First-principles data

Compound & Space group & Case & Method & Remark & Result \\
\hline
ordered Hf$_{0.5}$Ti$_{0.5}$C & C2/m & - & DFT (LDA) & - & density of states within about 0.4 eV of the Fermi level 0.167 states/eV per atom \\
ZrSnS3Te & P1 & 3 + 3 superlattice & PBE0@PBE & - & theoretical band gap 3.08 eV \\
ordered Hf$_{0.5}$Zr$_{0.5}$PdSn & P$\bar{4}$m2 & 1 + 1 superlattice & PET-OMat-S (machine-learned potential) & - & bulk modulus 117 GPa \\
CNZr$_{3}$ & R$\bar{3}$ & - & PET-OMat-S (machine-learned potential) & - & energy of formation -1.09 eV/atom \\
GaLaPd$_{2}$Sb & Pma2 & 2 + 2 superlattice & DFT-PBE & - & mean distance from Ga to its 4 nearest neighbours 2.547 Å \\
ordered Na$_{0.5}$Li$_{0.5}$Ti$_{2}$O$_{3}$ & P$\bar{3}$m1 & 2 + 2 superlattice & revPBE & doubtful: the average over energy may be far from the value at the Fermi level itself, and can even change the other way & density of states within about 0.4 eV of the Fermi level 0.348 states/eV per atom \\
ordered TaWSe$_{3.5}$S$_{0.5}$ & Pm & 2 + 2 superlattice & DFT (LDA) & - & density of states within about 0.4 eV of the Fermi level 0.352 states/eV per atom \\
GeSSe & - & two-dimensional structure, two layers, turned 180°, Se over Se & SevenNet-l3i5+D3(BJ) (machine-learned potential) & - & binding energy of the two layers 0.340 J/m² \\
Ge & - & - & PW91 & - & density of states within about 0.4 eV of the Fermi level 0.036 states/eV per atom \\
Fe$_{3}$Ni & P4/mmm & - & WC & - & net moment 2.05 μB/atom \\
LiScSeS & P3m1 & 2 + 2 superlattice & DFT-PBEsol & - & volume 22.0 Å³/atom \\
ordered Mg$_{0.5}$Cd$_{0.5}$Te & P$\bar{4}$m2 & - & DFT-PBEsol & - & lattice constant a 4.583 Å; lattice constant c 6.437 Å; density 4.814 g/cm³; mean distance to the nearest neighbour 2.793 Å; mean distance from Mg to its 4 nearest neighbours 2.786 Å \\
PtSe2 & - & sheet & DFT-HSE06 & - & theoretical band gap 1.91 eV \\
CdF$_{2}$ & - & two-dimensional structure, two layers, turned 180°, F over F & DFT (LDA) & - & electron affinity 5.76 eV \\
ordered Al$_{0.5}$Ga$_{0.5}$As & P3m1 & 3 + 3 superlattice & PBE+D3 & - & mean electron mass 0.10 m_e \\
AgO$_{3}$Ta & R$\bar{3}$c & - & DFT-PBEsol & - & hole mass (harmonic mean over directions) 1.678 m_e \\
BiCs$_{2}$Li & Cmcm & - & PET-MAD-S 1.6 (machine-learned potential) & - & elastic Debye temperature 108.8 K \\
AgLiO$_{6}$Ta$_{2}$ & R$\bar{3}$ & 2 + 2 superlattice & DFT-PBEsol & - & hole mass (harmonic mean over directions) 1.548 m_e \\
B2 AgLi & - & - & vdW-DF & - & energy of formation -0.27 eV/atom \\
Al$_{2}$AsBInPSb$_{2}$ & Pm & 2 + 2 superlattice & MACE-MPA-0 (machine-learned potential) & - & energy of formation -0.01 eV/atom \\
ordered Si$_{0.5}$Ge$_{0.5}$ & I$\bar{4}$m2 & 3 + 3 superlattice & GFN1-xTB (tight binding) & - & shear modulus (Hill average) 40.06 GPa; Young's modulus (Hill average) 102.7 GPa \\
ordered Sc$_{0.5}$In$_{0.5}$BN$_{2}$ & P3m1 & 1 + 1 superlattice & DFT-PBEsol & - & density 4.829 g/cm³; mean distance to the nearest neighbour 1.698 Å; lattice constant a 3.044 Å; lattice constant c 10.17 Å; mean distance from Sc to its 4 nearest neighbours 2.010 Å; mean distance from In to its 4 nearest neighbours 2.071 Å \\
In2AlGaSb4 & R3m & 2 + 2 superlattice & PET-OMat-S (machine-learned potential) & - & energy of formation -0.11 eV/atom \\
CoFe$_{2}$Ni$_{2}$ & Cm & - & RPBE & doubtful: it includes the strain energy of another functional's geometry & energy of formation -0.01 eV/atom \\